Simulation summary

PET-OMat-S (machine-learned potential) predicts that Ga5AlPBi5 [P3m1] has a shear modulus (Hill average) of 20.70 GPa, a Young's modulus (Hill average) of 52.35 GPa, an elastic constant C11 of 65.97 GPa, an elastic constant C12 of 27.12 GPa, an elastic constant C13 of 16.84 GPa and an elastic constant C33 of 80.14 GPa.
PBEsol gives 4H-SiC [P63mc, hexagonal] (at 2.5 GPa) a shear modulus (Hill average) of 188.0 GPa, a Young's modulus (Hill average) of 444.1 GPa, an elastic constant C11 of 510.6 GPa, an elastic constant C12 of 123.5 GPa and an elastic constant C13 of 65.18 GPa. As measured, SiC (alpha, P63mc) at ambient pressure has a shear modulus of 192 GPa (293 K). As measured, SiC (hexagonal (4H, 6H), P63mc) at ambient pressure has a C11 of 502 GPa (single crystal, one value given for both 4H and 6H), a C12 of 95 GPa (single crystal, one value given for both 4H and 6H) and a C13 of 56 GPa (single crystal, one value given for both 4H and 6H). As measured, SiC (mixed 4H and 6H, P63mc) at ambient pressure has a Young's modulus of 435 GPa (ceramic, 1.5 wt% C added, about 0.6 wt% O in powder).
PET-OMAD-S (machine-learned potential) predicts that WMo2Re [P4/mmm] has a shear modulus (Hill average) of 105.8 GPa, a Young's modulus (Hill average) of 283.5 GPa, an elastic constant C11 of 426.9 GPa, an elastic constant C12 of 230.3 GPa, an elastic constant C13 of 226.9 GPa and an elastic constant C33 of 429.0 GPa.
r2SCAN gives V5Si [R-3m] a shear modulus (Hill average) of 79.68 GPa, a Young's modulus (Hill average) of 209.9 GPa, a Poisson's ratio (Hill average) of 0.317, a longitudinal speed of sound in a polycrystal of 7.111 km/s, a transverse speed of sound in a polycrystal of 3.679 km/s and an elastic Debye temperature of 517.6 K.
PET-MAD-S 1.6 (machine-learned potential) gives MgZnSi2Sb4 [I-4] a shear modulus (Hill average) of 26.41 GPa, a Young's modulus (Hill average) of 67.39 GPa, an elastic constant C11 of 75.86 GPa, an elastic constant C12 of 38.39 GPa, an elastic constant C13 of 38.15 GPa and an elastic constant C33 of 70.48 GPa.
SevenNet-l3i5 (machine-learned potential) gives Rb3Br2Cl [Cmcm, orthorhombic] a shear modulus (Hill average) of 6.56 GPa, a Young's modulus (Hill average) of 16.73 GPa, a Poisson's ratio (Hill average) of 0.275, a longitudinal speed of sound in a polycrystal of 2.666 km/s, a transverse speed of sound in a polycrystal of 1.485 km/s and an elastic Debye temperature of 141.6 K.
PBEsol predicts that AlNbO4 [F-43m] has a shear modulus (Hill average) of 20.55 GPa, a Young's modulus (Hill average) of 57.52 GPa, an elastic constant C11 of 112.8 GPa, an elastic constant C12 of 86.44 GPa and an elastic constant C44 of 27.70 GPa.
HSE06 predicts that InAlBAs3 [P3m1, trigonal] has a shear modulus (Hill average) of 42.69 GPa, a Young's modulus (Hill average) of 107.9 GPa, an elastic constant C11 of 123.7 GPa, an elastic constant C12 of 43.51 GPa, an elastic constant C13 of 42.57 GPa and an elastic constant C33 of 192.8 GPa.
MACE-MPA-0 (machine-learned potential) gives the cadmium mercury zinc selenide Cd2HgZnSe4 [I-4, tetragonal] a shear modulus (Hill average) of 14.94 GPa, a Young's modulus (Hill average) of 40.13 GPa, a highest zone-centre vibration of the computed cell of 183.6 cm⁻¹, an energy of mixing from Hg3ZnSe4 and Cd3ZnSe4 in the I-42m structure of 0.933 meV/atom, a Poisson's ratio (Hill average) of 0.343 and a longitudinal speed of sound in a polycrystal of 3.272 km/s.
rVV10 predicts that SnPbSi2Se6 [P312] has a shear modulus (Hill average) of 8.91 GPa, a Young's modulus (Hill average) of 23.91 GPa, an elastic constant C11 of 70.46 GPa, an elastic constant C12 of 27.00 GPa, an elastic constant C13 of 7.34 GPa and an elastic constant C33 of 30.13 GPa.
PET-OMAD-S (machine-learned potential) predicts that CaMg2NBi [P4/mmm] has a shear modulus (Hill average) of 54.26 GPa, a Young's modulus (Hill average) of 129.6 GPa, an elastic constant C11 of 127.6 GPa, an elastic constant C12 of 57.38 GPa, an elastic constant C13 of 31.51 GPa and an elastic constant C33 of 140.1 GPa.
PBEsol gives Ba3Hf2SnO9 [P-3m1] a shear modulus (Hill average) of 100.6 GPa, a Young's modulus (Hill average) of 250.7 GPa, an elastic constant C11 of 295.2 GPa, an elastic constant C12 of 95.54 GPa and an elastic constant C13 of 102.2 GPa.